Rb2Na2MgZn3As4 (Fmm2) / vdW-DF2 / energy relative to the composition-weighted average of RbNaMg2As2 and RbNaZn2As2 in their P4mm forms: -7.539 meV per atom